alpha2-Ti3Ga (0001), 6.9 Å film | DFT-r2SCAN | mean nearest-neighbour distance: 2.768 Å | film thickness measured between the outermost atomic centers: 4.668 Å | shortest interatomic distance d_min: 2.741 Å
HfSSe, neutral V_Se in a sheet, 36-atom cell | WC (remark: doubtful) | work function Φ: 4.8 eV